First-principles data

Compound, Space group, Case, Method, Volume [Å³ per atom]
MgZnO2, P3m1, P3m1 order with 33% unlike pairs, DFT (LDA), 11